Formula; Symmetry; System; Method; Remark; Result; expt.
Sn3SiGe4; #6; -; PET-OMat-S (machine-learned potential); -; "highest Γ-point phonon frequency of the simulation cell 342.1 cm^-1; energy of mixing ΔE_mix (reference states: SnGe and SiGe, both in space group Pmna) 28.93 meV/atom"; -
Cu2Ga2Se3S; #5; at 4 GPa; HSE06; -; computed energy band gap 1.8 eV; CuGaS0.5Se1.5 (alloy, I-42d) at ambient pressure: optical gap 1.67 eV (absorption)
NaAg4Cl5; #139; -; HSE06; -; lowest zone-center optical phonon frequency (negative if imaginary) 25.01 cm^-1; -
MgCd3S3Se; #156; -; HSE03; -; lowest zone-center optical phonon frequency (negative if imaginary) 33.93 cm^-1; -
YAuP2; I-4m2; -; HSE06; without LO-TO splitting; highest-frequency Γ mode without LO–TO splitting 479 cm^-1; -
Nb2MoCo; #123; +3.6% uniaxial strain along [001]; TASK; -; computed energy band gap 0.0 eV; -
CsKSe; #216; on the lattice of CsKS; MS2; -; computed E_g (direct) 3.028 eV; -
Sr2AuP; #160; -; PBEsol on HSE06 bands + spin-orbit coupling; -; "μ_n (directional avg., T = 300 K) 109.9 cm²/Vs; basal-plane electron mobility at 300 K 123.0 cm²/Vs; electron mobility parallel to c at 300 K 83.67 cm²/Vs"; -